Computed values

Compound	System	Theory	Remark	Result
reaction (CH3)2NNH2* → N(CH3)2* + NH2* on Ir(111) precovered with 1.9 hfac per nm²	1.61 nm² cell, hfac: hexafluoroacetylacetonate	harmonic transition-state theory on rev-vdW-DF2	this method missed its lab check on clean surfaces' barriers; may be too fast, as any rise to the separated fragments isn't counted	log10 of the forward rate coefficient in s⁻¹ at 200 °C 11.0; log10 of the forward rate coefficient in s⁻¹ at 300 °C 11.5; log10 of the forward rate coefficient in s⁻¹ at 400 °C 11.8
reaction TiF4* → TiF3* + F* on Al-terminated γ-TiAl(110) precovered with 17.5 Al per nm²	surface cell area 1.37 nm²	harmonic transition-state theory on rev-vdW-DF2	this method missed its lab check on clean surfaces' barriers; the saddle has no imaginary mode on a rigid slab; may be too fast, as any rise to the separated fragments isn't counted	log10 of the forward rate coefficient in s⁻¹ at 200 °C 6.0; log10 of the forward rate coefficient in s⁻¹ at 300 °C 7.3; log10 of the forward rate coefficient in s⁻¹ at 400 °C 8.3; base-10 logarithm of the reactive sticking coefficient at 300 °C 0.0
Al(CH3)2(ads) → Al(CH3)(ads) + CH3(ads) on RhAl(110) (Al/Rh termination, Al precoverage 9.9 nm⁻²)	surface cell area 1.01 nm²	harmonic transition-state theory on RPBE//rev-vdW-DF2	the saddle is mainly another motion than the bond's breaking	log10 of the forward rate coefficient in s⁻¹ at 200 °C 12.6; log10 of the forward rate coefficient in s⁻¹ at 300 °C 12.6; log10 of the forward rate coefficient in s⁻¹ at 400 °C 12.6; log10 of the reverse rate coefficient in s⁻¹ per surface site at 300 °C, for unit coverages of the reacting species 0.8
elementary step AlH(CH3)2I* → AlH(CH3)2* + I* on the Al/Cu-terminated θ-CuAl2(101) surface	-	harmonic transition-state theory on r²SCAN+rVV10//rev-vdW-DF2	the same calculation in rev-vdW-DF2 missed its lab check on barriers; a bond is so stretched that an adsorbate may be little more than its pieces; the barrier may be far too high, as the path may not begin at the reactant's lowest pose	log10 of the forward rate coefficient in s⁻¹ at 200 °C 6.6; log10 of the forward rate coefficient in s⁻¹ at 300 °C 7.7; log10 of the forward rate coefficient in s⁻¹ at 400 °C 8.4
dissociation of cyclic CH(SiH)CHCHCHCH* into (Cp)* + SiH* on Si/Ti-terminated Ti5Si3(0001)	-	harmonic transition-state theory on RPBE//rev-vdW-DF2	the program warned about an electronic state	log10 of the forward rate coefficient in s⁻¹ at 200 °C 11.7; log10 of the forward rate coefficient in s⁻¹ at 300 °C 12.0; log10 of the forward rate coefficient in s⁻¹ at 400 °C 12.3; log10 of the reverse rate coefficient in s⁻¹ per surface site at 300 °C, for unit coverages of the reacting species 1.7
reaction Sc(Me-amd)Cp2* → ScCp2* + Me-amd* on Al/Sc-terminated Al3Sc(111) precovered with 10.3 Sc per nm²	2.03 nm² cell, Me-amd: N,N'-dimethylacetamidinate	harmonic transition-state theory on RPBE//rev-vdW-DF2	the program warned about an electronic state; an adsorbate's ring lies on the surface, and has nearly left its metal; an adsorbed state may be short-lived; it may split as it lands; the barrier may be far too high, as the path may not begin at the reactant's lowest pose; may be too fast, as any rise to the separated fragments isn't counted	log10 of the forward rate coefficient in s⁻¹ at 200 °C -1.0; log10 of the forward rate coefficient in s⁻¹ at 300 °C 1.5; log10 of the forward rate coefficient in s⁻¹ at 400 °C 3.3
CH3CH2CH2* → CH3CH2CH* + H* on Al/Cu-terminated η2-CuAl(001) (axes b < c < a)	-	harmonic transition-state theory on r²SCAN+rVV10//rev-vdW-DF2	the same calculation in rev-vdW-DF2 missed its lab check on barriers; the barrier may be too low, as DFT didn't follow the whole path	log10 of the forward rate coefficient in s⁻¹ at 200 °C -5.4; log10 of the forward rate coefficient in s⁻¹ at 300 °C -2.2; log10 of the forward rate coefficient in s⁻¹ at 400 °C 0.0; log10 of the reverse rate coefficient in s⁻¹ per surface site at 300 °C, for unit coverages of the reacting species 3.3
reaction Mo(cyclo[CCHCHCHCHCH])(C6H6)* → Mo(C6H6)* + cyclo[CCHCHCHCHCH]* on Mo/N-terminated β-Mo2N(001)	-	harmonic transition-state theory on r²SCAN+rVV10//rev-vdW-DF2	the same calculation in rev-vdW-DF2 missed its lab check on barriers; an adsorbate's ring lies on the surface, and has nearly left its metal; a much lower path may exist	log10 of the forward rate coefficient in s⁻¹ at 200 °C -8.3; log10 of the forward rate coefficient in s⁻¹ at 300 °C -4.6; log10 of the forward rate coefficient in s⁻¹ at 400 °C -2.0
reaction Ni(tmeda)Cl2* → NiCl2* + tmeda* on Ni/Si-terminated NiSi(111) precovered with 5.2 Cl per nm²	1.54 nm² cell, tmeda: tetramethylethylenediamine	harmonic transition-state theory on optB88-vdW//rev-vdW-DF2	the same calculation in rev-vdW-DF2 missed its lab check on clean surfaces' barriers; the layer rearranges into a higher form than its reference, and a lower one may exist; the search may have missed a lower arrangement of the layer; the path may rise further; only an estimate, as no saddle converged; may be too fast, as any rise to the separated fragments isn't counted	log10 of the forward rate coefficient in s⁻¹ at 200 °C 10.1; log10 of the forward rate coefficient in s⁻¹ at 300 °C 10.4; log10 of the forward rate coefficient in s⁻¹ at 400 °C 10.6
reaction Ti(NH2)Cp2* → Ti(NH2)(Cp)* + (Cp)* on N/Ti-terminated TiN(100)	-	harmonic transition-state theory on RPBE//rev-vdW-DF2	-	log10 of the forward rate coefficient in s⁻¹ at 200 °C 12.8; log10 of the forward rate coefficient in s⁻¹ at 300 °C 12.9; log10 of the forward rate coefficient in s⁻¹ at 400 °C 13.0; log10 of the reverse rate coefficient in s⁻¹ per surface site at 300 °C, for unit coverages of the reacting species 9.5
reaction Ru(hfac)2(CO)2* → Ru(hfac)(CO)2* + hfac* on Ru(0001) precovered with 23.9 B per nm²	1.59 nm² cell, hfac: hexafluoroacetylacetonate	harmonic transition-state theory on RPBE//rev-vdW-DF2	the surface itself rearranges; the search may have missed a lower arrangement of the layer; only an estimate, as no saddle converged; may be too fast, as any rise to the separated fragments isn't counted; the reactant is unbound in this method, so this means little	log10 of the forward rate coefficient in s⁻¹ at 200 °C 1.6; log10 of the forward rate coefficient in s⁻¹ at 300 °C 3.8; log10 of the forward rate coefficient in s⁻¹ at 400 °C 5.4
reaction CoCp(CO)2* → CoCp(CO)* + CO* on Co/Si-terminated CoSi(100) precovered with 20.5 Co per nm²	surface cell area 1.56 nm²	harmonic transition-state theory on rev-vdW-DF2	this method missed its lab check on clean surfaces' barriers; a pose with a barely broken bond is lower; an adsorbate's ring lies on the surface, and has nearly left its metal; an adsorbed state may be short-lived; it may split as it lands; no saddle was found on the path; may be too fast, as any rise to the separated fragments isn't counted	log10 of the forward rate coefficient in s⁻¹ at 200 °C 12.7; log10 of the forward rate coefficient in s⁻¹ at 300 °C 12.8; log10 of the forward rate coefficient in s⁻¹ at 400 °C 12.8